Simulation summary

formula	symmetry	system	method	remark	result
NaLaSnO4	P4/nmm	-	DFT (PBEsol)	-	elastic Debye temperature θ_D 345.2 K
LaIrH6	R-3m	-	vdW-DF-cx	-	cell volume per atom 9.1 Å³ per atom
Ag2SnTe3	Cmc2_1	-	DFT (r2SCAN)	-	formation energy from the elements -0.15 eV/atom
ordered BaSi0.5Ge0.5O3	Fm-3m	-	DFT (r2SCAN)	-	crystallographic density D_x 6.850 g/cm^3; average nearest-neighbor distance 2.053 angstrom; unit cell dimension a 7.703 angstrom; ⟨d⟩ from the Ba site to its 12 NNs 2.724 angstrom
Si7C5	P31m	-	TPSS	-	hole effective mass m_h* harmonically averaged over directions 0.578 m0; enthalpy of mixing ΔH_mix with respect to pure P63/mmc silicon and P63/mmc carbon -123.3 meV atom⁻¹
ordered Cd0.4Zn0.6Se0.6Te0.4	R3m	+0.5% equibiaxial strain in (11-20)	DFT (r2SCAN)	-	cell volume per atom 27.6 Å³ per atom
Ag2ScInS4	I-4	[001]–[100] shear strain: +1.2%	PBEsol0+SOC	-	calculated band gap E_g 3.17 eV
MgTaPd6	P4/mmm	-	hybrid DFT (HSE06)	-	formation energy from the elements -0.70 eV/atom
BaAuGaSn2	I4mm	-	DFT (PBEsol)	-	cell volume per atom 25.5 Å³ per atom
Ba2SrZn3O6	C2	-	vdW-DF-cx	-	hole effective mass m_h* harmonically averaged over directions 2.855 m0; E_mix (ref. BaZnO2 and SrZnO2, both P3121) 1.457 meV atom⁻¹
ScMoN3	Ama2	+3% equibiaxial strain in (100)	DFT (r2SCAN)	-	cell volume per atom 13.6 Å³ per atom
SrPbP	P4/nmm	at 4.5 GPa	N12	-	N(E) within ~0.2 eV of E_F 0.234 states/eV per atom
CaLaRh2	Fm-3m	-	mBEEF	-	cell volume per atom 21.2 Å³ per atom
W2TiMoS8	P3m1	-	r2SCAN+rVV10	-	cell volume per atom 18.4 Å³ per atom
Tl2SeSO5	P1	same cell size and shape as Cs2SeSO5	hybrid DFT (HSE06)	-	lowest ω_opt(Γ) (< 0 if imaginary) 21.91 1/cm
Ti3Cu4Si2	P-62m	-	r2SCAN+SOC	-	calculated band gap E_g 0.00 eV
ordered PtAl0.25Ga0.75Ge	P-43m	ε = +2% along [001], all other strain components zero	DFT (PBEsol)	-	N(E) within ~0.4 eV of E_F 0.318 states/eV per atom; total energy per atom referenced to zero strain 3.360 meV atom⁻¹; uniaxial tensile stress (negative in compression) 3.073 GPa
WN2	P-6m2	-1.2% biaxial strain in the (10-10) plane	DFT (r2SCAN)	-	lowest ω_opt(Γ) (< 0 if imaginary) 576.0 1/cm; mean electronic dielectric constant ε_∞ 13.03; directionally averaged long-wavelength refractive index 3.610
ordered Hg0.6Zn0.4Te	R3m	-	DFT (PBEsol)	doubtful	average κ_L at 300 K 1.439 W m-1 K-1; c-axis lattice thermal conductivity at 300 K 0.870 W m-1 K-1; average lattice thermal conductivity of the isotopically pure crystal at 300 K 1.452 W m-1 K-1
Ir3Ru	P4/mmm	-	DFT (r2SCAN)	-	N(E) within ~0.2 eV of E_F 0.874 states/eV per atom; average Fermi velocity 6.635 10⁵ m/s; direction-averaged Drude plasma frequency 9.930 eV; basal-plane Drude plasma energy ħω_p 10.08 eV; Drude plasma energy ħω_p along the c axis 9.615 eV; ρ × λ (directional average) 4.065 10⁻¹⁶ Ω m²
Pb2Cd2S3Se	R-3m	-	AM05	doubtful: it includes the strain energy of another functional's geometry	formation energy from the elements -0.47 eV/atom
CdPbC4N4S4	C2	-	DFT (PBEsol)	-	static dielectric constant ε_0 9.4
ordered Mg0.25Cd0.75Te0.75Se0.25	R3m	-	DFT (PBEsol)	-	elastic Debye temperature θ_D 169.3 K
MgMnCo4Au2N2	I4/mmm	-	HISS	-	net magnetization 1.19 μB per atom
Cu2ZnSiS2Te2	C2	+1.5% equibiaxial strain in (001)	SCAN+rVV10	-	total energy per atom referenced to zero strain 2.741 meV atom⁻¹; average in-plane normal stress (+ tensile, − compressive) 1.618 GPa
ordered Sc0.25In0.25Al0.5N	P-4m2	at p = 2.5 GPa	PBEsol on HSE06 bands+SOC	-	directionally averaged electron mobility at 300 K 692.2 cm²/(V s); μ_n (⊥ c, T = 300 K) 675.9 cm²/(V s); electron mobility along the c axis at 300 K 724.7 cm²/(V s); μ_p at 300 K (isotropic average) 33.01 cm²/(V s); hole mobility perpendicular to the c axis at 300 K 38.19 cm²/(V s); hole drift mobility μ_p (∥ c, T = 300 K) 22.64 cm²/(V s)
BaThF6	Fm-3m	-	r2SCAN+D3(BJ)	-	cell volume per atom 28.1 Å³ per atom
BaNiIn	P6_3/mmc	-	hybrid DFT (HSE06)	doubtful: it includes the strain energy of another functional's geometry	formation energy from the elements -0.14 eV/atom
ordered Mg0.25Hg0.25Zn0.5S	R3m	-1.2% equibiaxial strain in (0001)	hybrid DFT (HSE06)	-	calculated direct band gap 1.937 eV; total energy per atom referenced to zero strain 2.383 meV atom⁻¹; average in-plane normal stress (+ tensile, − compressive) -1.458 GPa
TiCo2Al	Fm-3m	same cell size and shape as TiAg2Al	DFT (r2SCAN)	doubtful	average nearest-neighbor distance 2.773 angstrom; ⟨d⟩ from the Co site to its 8 NNs 2.773 angstrom
CsLuGaF7	Amm2	-	DFT (r2SCAN)	-	formation energy from the elements -3.46 eV/atom
Be4Se3O	P-43m	+1% uniaxial strain along [110]	DFT (PBEsol)	-	calculated direct band gap 1.517 eV